At the GGA-PBEsol level, hexagonal GaMo₃C₂ (P6₃/mmc) shows a bulk elastic modulus of 238 GPa.
At the SevenNet-0 (machine-learned potential) level, hexagonal CuZrSi (P6₃/mmc) shows a bulk elastic modulus of 124 GPa.
At the PET-OMat-S (machine-learned potential) level, tetragonal Ni₃PtFe₂V₂ (I4mm) shows a bulk elastic modulus of 188 GPa.
According to GGA-PBEsol, trigonal SnCd₂S₃ (P3̄m1) has a bulk elastic modulus of 76 GPa.
According to rVV10, monoclinic C₁₄H₈S₂ (P2₁/c) (on the lattice of C14H8Se2) has a bulk elastic modulus of 8 GPa.
According to SevenNet-l3i5 (machine-learned potential), hexagonal PbGaZr₄C₂ (P6̄m2) has a bulk elastic modulus of 119 GPa.
According to r²SCAN, trigonal Hg₃MgSe₃Te (P3m1) has a bulk elastic modulus of 46 GPa.
At the r²SCAN level, orthorhombic Ni₄PtCo₂Fe (Pmmm) shows a bulk elastic modulus of 214 GPa.
At the SevenNet-l3i5+D3(BJ) (machine-learned potential) level, BaSbTe2F (P21/c) shows a bulk elastic modulus of 27 GPa.
According to GGA-PBEsol, cubic ScSb (P2₁3) has a bulk elastic modulus of 76 GPa. In experiments on ScSb (Fm-3m), the bulk modulus is 58 GPa.
According to PET-OMat-S (machine-learned potential), tetragonal Ni₄Ta₃ (I4/mmm) has a bulk elastic modulus of 205 GPa.
According to r²SCAN, Cs2GeCl5Br (I4mm) has a bulk elastic modulus of 12 GPa.
According to EAM (force field), tetragonal Ag₄Au₄Pt (I4/mmm) has a bulk elastic modulus of 150 GPa.
At the GGA-PBEsol level, rhombohedral ZnMg₃STe₃ (R3m) shows a bulk elastic modulus of 43 GPa.
According to GGA-PBEsol, AuCd4 (I4/m) (on the lattice of AuAg4) has a bulk elastic modulus of 178 GPa.
At the PET-OMat-S (machine-learned potential) level, tetragonal AlInSrS₄ (P4/nbm) shows a bulk elastic modulus of 32 GPa.
At the PET-OMat-S (machine-learned potential) level, Ba2Zn7Sn (P-4m2) shows a bulk elastic modulus of 39 GPa.
At the PET-OMat-S (machine-learned potential) level, TiNb4Mo (F-43m) shows a bulk elastic modulus of 168 GPa.
At the PET-OMat-S (machine-learned potential) level, NbVN2 (Fdd2) shows a bulk elastic modulus of 322 GPa.
According to SevenNet-0 (machine-learned potential), tetragonal AlZnCo₂Rh₂Ti₂ (P4̄m2) has a bulk elastic modulus of 180 GPa.
According to rev-vdW-DF2, tetragonal GeSe₂ (P4₁2₁2) has a bulk elastic modulus of 22 GPa.
According to MACE-MPA-0 (machine-learned potential), monoclinic NiNb₃O₈ (Cm) has a bulk elastic modulus of 143 GPa.
At the HSE level, tetragonal AlGa₂InAs₄ (P4̄2m) (remark: doubtful: the result may have an error that comes from the set-up or the analysis) shows a bulk elastic modulus of 76 GPa.
At the PET-OMat-S (machine-learned potential) level, Hf2Co2Ag (P4/mbm) shows a bulk elastic modulus of 144 GPa.